Crystal & Space group & Case & Functional & Remark & Result \\
\hline
ZnInGaO4 & R3m & vacancy on O's site, ordered model, (1 Zn + 3 In)-coordinated O site, neutral, 1e20 defects/cm³ & PBEsol (partly with r2SCAN force constants) + T-matrix and Boltzmann transport & the same calculation in r2SCAN missed its lab check; the real, disordered material conducts heat much less well; a lower structure may have been missed; this charge state may not be the stable one & mean phonon relaxation rate due to defect scattering at 0.5 THz 0.14 ns⁻¹; mean phonon relaxation rate due to defect scattering at 1 THz 4.6 ns⁻¹; mean phonon relaxation rate due to defect scattering at 1.5 THz 190 ns⁻¹ \\
alpha-Al$_2$O$_3$ & #167 & point defect Fe$_{\mathrm{i}}$, charge state +1, 3 unpaired electrons, free-carrier scattering neglected, defect concentration 1 × 10²⁰ cm⁻³ & r2SCAN + T-matrix and Boltzmann transport & this method missed its lab check on dopants that give free carriers; the defect's scattering is probably a little low; leaves out scattering by the defect's spin or reorientation & mean phonon relaxation rate due to defect scattering at 2 THz 2.5 ns⁻¹; mean phonon relaxation rate due to defect scattering at 3 THz 17 ns⁻¹; mean phonon relaxation rate due to defect scattering at 4 THz 130 ns⁻¹; mean phonon relaxation rate due to defect scattering at 6 THz 190 ns⁻¹; mean phonon relaxation rate due to defect scattering at 8 THz 150 ns⁻¹; mean phonon relaxation rate due to defect scattering at 12 THz 150 ns⁻¹ \\